First-principles data

VCo$_{2}$ intermetallic (Immm), in the unit cell of VPt$_{2}$ by LDA (remark: doubtful) => density of states N(E) averaged over approximately E$_{F}$ ± 0.2 eV 1.771 states/eV per atom, mean carrier speed at the Fermi energy 2.039 10⁵ m/s, spin polarization near E$_{F}$ -41.00 %, maximum spin magnetic moment on a single atom 1.249 μ_B
Co$_{2}$PtNi intermetallic (P4/mmm) by LDA => density of states N(E) averaged over approximately E$_{F}$ ± 0.2 eV 1.124 states/eV per atom, mean carrier speed at the Fermi energy 3.163 10⁵ m/s, spin polarization near E$_{F}$ -59.07 %, maximum spin magnetic moment on a single atom 1.718 μ_B
YLuTi$_{2}$O$_{6}$ (yttrium lutetium titanium oxide) (P-3m1) by GGA-PBEsol => density of states N(E) averaged over approximately E$_{F}$ ± 0.2 eV 0.522 states/eV per atom, spin polarization near E$_{F}$ 40.35 %, maximum spin magnetic moment on a single atom 0.182 μ_B
Ti2SiGe (Pmc21) by AM05 => density of states N(E) averaged over approximately E$_{F}$ ± 0.2 eV 0.288 states/eV per atom
Sc$_{4}$Ir$_{3}$ intermetallic (R-3m) by LDA => density of states N(E) averaged over approximately E$_{F}$ ± 0.2 eV 0.575 states/eV per atom
Hf3S5Te (P3m1) by TM => density of states N(E) averaged over approximately E$_{F}$ ± 0.2 eV 0.201 states/eV per atom
Hf$_{5}$Ni$_{4}$Ge (hafnium nickel germanide) (P4/mmm) by HSE => density of states N(E) averaged over approximately E$_{F}$ ± 0.2 eV 0.502 states/eV per atom
Hf$_{3}$Mo$_{4}$ intermetallic (I4/mmm) by vdW-DF => density of states N(E) averaged over approximately E$_{F}$ ± 0.2 eV 1.296 states/eV per atom
Y$_{2}$OsPt$_{3}$Si$_{4}$ (yttrium osmium platinum silicide) (P-4m2), (001) in-plane biaxial strain of -1.2% by GGA-PBEsol => density of states N(E) averaged over approximately E$_{F}$ ± 0.2 eV 0.338 states/eV per atom, E(ε) − E(0) 4.118 meV per atom, mean in-plane stress σ$_{∥}$ (positive = tensile) -3.231 GPa
PtNi$_{7}$ intermetallic (P-6m2), (0001) in-plane biaxial strain of +2.4% by GGA-PBEsol => density of states N(E) averaged over approximately E$_{F}$ ± 0.2 eV 1.979 states/eV per atom, spin polarization near E$_{F}$ -80.33 %, maximum spin magnetic moment on a single atom 0.716 μ_B, mean in-plane stress σ$_{∥}$ (positive = tensile) 8.513 GPa
rutile vanadium dioxide, uniaxial strain ∥ [110]: -1.5% by r²SCAN => density of states N(E) averaged over approximately E$_{F}$ ± 0.2 eV 0.459 states/eV per atom, spin polarization near E$_{F}$ 100 %, maximum spin magnetic moment on a single atom 1.131 μ_B, E(ε) − E(0) 3.610 meV per atom, uniaxial stress (+ tensile, − compressive) -7.549 GPa
SrIn intermetallic (R-3m), starting from the R-3m structure by HSE => density of states N(E) averaged over approximately E$_{F}$ ± 0.2 eV 0.212 states/eV per atom, mean carrier speed at the Fermi energy 3.144 10⁵ m/s, G$_{VRH}$ 15.28 GPa, Young's modulus (Voigt–Reuss–Hill average) 37.25 GPa, elastic constant C$_{11}$ 47.47 GPa, elastic constant C$_{12}$ 20.02 GPa
V$_{2}$FeNi$_{3}$ intermetallic (P4/mmm) by HSE => density of states N(E) averaged over approximately E$_{F}$ ± 0.2 eV 0.450 states/eV per atom, spin polarization near E$_{F}$ -20.38 %, maximum spin magnetic moment on a single atom 3.211 μ_B
TiRh$_{6}$Au$_{2}$ intermetallic (Immm) by LDA => density of states N(E) averaged over approximately E$_{F}$ ± 0.2 eV 1.204 states/eV per atom
kotulskite (PdTe) (P63/mmc), +1.12% shear strain between [1-100] and [0001] by GGA-PBEsol => density of states N(E) averaged over approximately E$_{F}$ ± 0.2 eV 0.494 states/eV per atom, mean carrier speed at the Fermi energy 6.045 10⁵ m/s, E(ε) − E(0) 0.171 meV per atom, shear stress component 0.236 GPa
MAX-phase GaV$_{2}$C, (0001) in-plane biaxial strain of +2% by WC => density of states N(E) averaged over approximately E$_{F}$ ± 0.2 eV 0.566 states/eV per atom
RhCoNi$_{2}$Pt$_{2}$ intermetallic (Cm) by r²SCAN => density of states N(E) averaged over approximately E$_{F}$ ± 0.2 eV 0.989 states/eV per atom, spin polarization near E$_{F}$ -64.77 %, maximum spin magnetic moment on a single atom 2.218 μ_B
LiMgPdSn-type CoFeCrGe by GGA-PBEsol => density of states N(E) averaged over approximately E$_{F}$ ± 0.2 eV 0.731 states/eV per atom, mean carrier speed at the Fermi energy 1.406 10⁵ m/s, spin polarization near E$_{F}$ 98.45 %, G$_{VRH}$ 65.87 GPa, Young's modulus (Voigt–Reuss–Hill average) 181.1 GPa, elastic constant C$_{11}$ 267.7 GPa
HfNb$_{3}$Mo$_{3}$Al intermetallic (R3) by r²SCAN (remark: doubtful: the average over energy may be far from the value at the Fermi level itself, and can even change the other way) => density of states N(E) averaged over approximately E$_{F}$ ± 0.2 eV 0.594 states/eV per atom
GeSiC (Ima2) by SOGGA => density of states N(E) averaged over approximately E$_{F}$ ± 0.2 eV 0.386 states/eV per atom
HoNi₃B₂ (P6/mmm, no. 191) by GGA-PBEsol (remark: not the ground state; doubtful) => density of states N(E) averaged over approximately E$_{F}$ ± 0.2 eV 1.364 states/eV per atom
CrGeO$_{3}$ (Pmma), spin-unpolarized by HSE => density of states N(E) averaged over approximately E$_{F}$ ± 0.2 eV 0.284 states/eV per atom
MoIr$_{2}$Co intermetallic (Ama2), uniaxial strain ∥ [100]: +3% by GGA-PBEsol => density of states N(E) averaged over approximately E$_{F}$ ± 0.2 eV 0.745 states/eV per atom, spin polarization near E$_{F}$ 4.57 %, maximum spin magnetic moment on a single atom 0.576 μ_B, E(ε) − E(0) 17.82 meV per atom, uniaxial stress (+ tensile, − compressive) 13.88 GPa
TiCrIrZn intermetallic (F-43m), uniaxial strain ∥ [001]: -1% by optB88-vdW => density of states N(E) averaged over approximately E$_{F}$ ± 0.2 eV 0.256 states/eV per atom, mean carrier speed at the Fermi energy 2.256 10⁵ m/s, spin polarization near E$_{F}$ -67.28 %, maximum spin magnetic moment on a single atom 2.776 μ_B